DFT results

Q: What does HSE06 hybrid DFT give for interstitial H next to interstitial H in HfZrO4 (space group Pc) (polar orthorhombic phase, Hf and Zr in alternate (001) planes, charge -1, spin 1/2, about C1 symmetry, nucleus: Zr with 7 O at 2.06 to 2.33 Å and 1 H at 2.22 Å, 3.71 Å from the atom with the most spin) (remark: this charge is never the stable one)?
A: The net spin on the atom (in its Voronoi cell) is 0.150 electrons, the net s spin on the atom (in its PAW sphere) is 0.016 electrons, the net p spin on the atom (in its PAW sphere) is 0.001 electrons, the net d spin on the atom (in its PAW sphere) is 0.125 electrons and the net f spin on the atom (in its PAW sphere) is 0.001 electrons.

Task: estimate the r2SCAN meta-GGA result for an O atom (bonded to 1 In and 3 Ga; 2.39 Å from the defect) at interstitial H (charge -1; as H on metal; nearest metals Ga at 1.6 Å, Ga at 2.6 Å, In at 2.7 Å, Zn at 2.9 Å and Ga at 3.0 Å) in a-InGaZnO4 (remark: such values missed their lab check; a learned potential made the glass; usually not the lowest form at this charge).
Answer: quadrupole coupling C_Q of ¹⁷O -1.72 MHz and field-gradient asymmetry η 0.50

Q: What does rev-vdW-DF2 give for CH3CHCH2 adsorbed on Si-terminated NbSi2(10-12)?
A: The shortest bond from adsorbate C to surface Si is 1.95 Å, the shortest bond from adsorbate H to surface Nb is 2.24 Å, the longest C-H bond length within the adsorbate is 1.14 Å and the longest C-C bond length within the adsorbate is 1.55 Å.

Task: estimate the r²SCAN+rVV10//rev-vdW-DF2 result for the reaction CH2NH2* → CH2* + NH2* on Al/Sc-terminated Al3Sc(111) (remark: not checked against measurements).
Answer: reaction energy (each species adsorbed separately) -1.22 eV